compound & space group & case & theory & remark & result \\
\hline
gaseous triisopropoxooxovanadium (VO(OiPr)3) & - & O atom (bonded to V), isolated molecule & r2SCAN on r2SCAN+rVV10 geometries & - & Bader charge of O (ground state) -0.81 e; Bader charge of O (with the core hole, counting its charge) -0.52 e \\
InGaZnO₄ (IGZO) & P2/m & F_{O}-Al_{Ga} associate, Ga and Zn ordered in rows, charge +1, on the O site with 1 Ga at 1.94 Å and 3 In at 2.21 to 2.23 Å & r2SCAN meta-GGA & - & Bader charge of O (mean over 2 atoms 2.0 Å from the defect's centre) -1.44 e; Bader charge of O (one atom 2.1 Å from the defect's centre) -1.45 e; Bader charge of O (one atom 2.9 Å from the defect's centre) -1.40 e; Bader charge of In (mean over 3 atoms 3.1 Å from the defect's centre) 1.94 e; Bader charge of Ga (one atom 3.4 Å from the defect's centre) 1.93 e; Bader charge of O (mean over 2 atoms 3.7 Å from the defect's centre) -1.27 e \\
α-cristobalite SiO₂(101) surface with 4.9 single silanol groups per nm² & - & O atom (in C9H24HfN3O3; bonded to 2 O) of the adsorbed product of the step O-Hf(NEtMe)3* + O3 → O-Hf(NEtMe)2(NMeCHMe-OOOH)* (earlier: Hf(NEtMe)4 binds at O-H and loses NEtMe as HNEtMe), coverage 0.61 per nm² & r2SCAN on r2SCAN+rVV10 geometries & the product may have lower forms & Bader charge of O (ground state) -0.07 e \\
baddeleyite (zirconia) & - & Hᵢ-C_{O} associate, charge +1, on the O site with 3 Zr at 2.05 to 2.16 Å, atom: O with 1 C at 1.50 Å and 3 Zr at 2.18 to 2.23 Å, 1.5 Å from the defect & r2SCAN meta-GGA & - & Bader charge of O (ground state) -1.20 e; change in the Bader charge of O (from the perfect crystal) 0.10 e \\
hexagonal lanthanum oxide & - & Sn_{La}, charge +1, on the O site with 4 La at 2.37 to 2.45 Å, atom: O with 4 La at 2.30 to 2.56 Å and 3 O at 2.84 to 2.87 Å, part of the defect & r2SCAN meta-GGA & - & Bader charge of O (ground state) -1.35 e \\
OH-terminated m-HfO₂(1̄11) (terminal OH: 2.3 nm⁻², bridging OH: 2.3 nm⁻²) & - & O atom (bonded to C, and to Hf of the surface; O-C 1.17 Å, O-surface Hf 2.49 Å; one of 2 alike) of intact adsorbed W(CO)6, coverage 0.76 per nm² & r2SCAN on r2SCAN+rVV10 geometries & a bond of the surface opens & Bader charge of O (ground state) -1.24 e; Bader charge of O (with the core hole, counting its charge) -0.76 e; adsorbate's gain of Bader electrons with the core hole (which overstates the charge transfer) 0.15; range of the initial-state O 1s shifts over the like atoms (highest less lowest) 0.11 eV \\
alpha-alumina & R3̄c & Hᵢ-Ge_{Al} associate, charge -2 & r2SCAN meta-GGA & - & Bader charge of O (mean over 3 atoms 2.0 Å from the defect's centre) -1.61 e; Bader charge of Al (one atom 2.5 Å from the defect's centre) 2.52 e; Bader charge of O (mean over 3 atoms 2.6 Å from the defect's centre) -1.68 e; Bader charge of Al (one atom 2.9 Å from the defect's centre) 2.52 e; Bader charge of Al (mean over 3 atoms 3.0 Å from the defect's centre) 2.52 e; Bader charge of O (mean over 3 atoms 3.2 Å from the defect's centre) -1.65 e \\
bare (010) surface of NiSi (space group Pnma, b < a and b < c) & - & O atom (bonded to C; O-C 1.16 Å) of intact adsorbed Co(CO)3(NO), coverage 0.89 per nm² & r2SCAN on r2SCAN+rVV10 geometries & the thin slab distorts; the surface is metastable, as it has a lower form; partly dissociated, with a bond stretched by over 18%; a bond of the surface opens & Bader charge of O (ground state) -1.13 e; Bader charge of O (with the core hole, counting its charge) -0.74 e; adsorbate's gain of Bader electrons with the core hole (which overstates the charge transfer) 0.85 \\
Ir (iridium) & Fm3̄m & interstitial O at the intrinsic stacking fault on (111) & r2SCAN meta-GGA & - & Bader charge of O (on the lowest site in the fault) -0.95 e; distance from O to its nearest atom (on the lowest site in the fault) 1.95 Å; Bader charge of O (far from the fault) -0.95 e; distance from O to its nearest atom (far from the fault) 1.944 Å; relaxation volume (far from the fault) 11.5 Å³ \\
clean Ru(0001) & - & O atom (bonded to C and Si) of intact adsorbed Si(OEt)4, coverage 0.99 per nm² & r2SCAN on r2SCAN+rVV10 geometries & - & Bader charge of O (ground state) -1.39 e \\
GaAs (gallium arsenide) & - & Oᵢ, charge 0, atom: O with 1 As at 1.76 Å and 1 Ga at 1.83 Å, part of the defect & r2SCAN meta-GGA & - & Bader charge of O (ground state) -1.17 e \\
bare GaN(10-10) & - & O atom (in Cl2MoO2; bonded to Mo, and to Ga of the surface) of reacted MoO2Cl2 (split into ClMoO2 (on Ga and N) and Cl (on Ga)), coverage 1.01 per nm² & r2SCAN on r2SCAN+rVV10 geometries & other products may be lower & Bader charge of O (ground state) -1.00 e \\
hafnon (hafnium silicate) & - & Hᵢ, charge +1 & r2SCAN meta-GGA & - & Bader charge of O (one atom 1.0 Å from the defect's centre) -1.47 e; Bader charge of O (one atom 1.9 Å from the defect's centre) -1.50 e; Bader charge of Si (one atom 2.2 Å from the defect's centre) 3.18 e; Bader charge of O (mean over 2 atoms 2.3 Å from the defect's centre) -1.48 e; Bader charge of O (one atom 2.4 Å from the defect's centre) -1.48 e; Bader charge of O (one atom 2.5 Å from the defect's centre) -1.49 e \\
MgO(111) (hydroxylated, bridging OH: 13.1 nm⁻²) & - & O atom (in HMgO; bonded to H and Mg) of the adsorbed product of the step O-Mg(C5H5)* + H2O → O-Mg(OH)* + CpH (earlier: MgCp2 binds at O-H and loses Cp as CpH), coverage 1.09 per nm² & r2SCAN on r2SCAN+rVV10 geometries & the product may have lower forms & Bader charge of O (ground state) -1.47 e; Bader charge of O (with the core hole, counting its charge) -0.97 e; adsorbate's gain of Bader electrons with the core hole (which overstates the charge transfer) 0.10 \\
Al₃Sc (scandium trialuminide) & Pm3̄m & O trapped at a vacancy of Al, O next to 3 Al and 2 Sc & r2SCAN meta-GGA & - & Bader charge of O -1.82 e; Bader volume of O 13.5 Å³ \\
amorphous HfO₂ sandwiched between TiN(001) electrodes & - & added O atom (bonded to 5 Ti at 2.05 to 2.26 Å; in the electrode's outer plane) at O on N's site (in the electrode's outer plane) in a stack & r2SCAN meta-GGA & one small model of the interface; the stack has a lower, rebuilt form & Bader charge of O (ground state) -1.40 e \\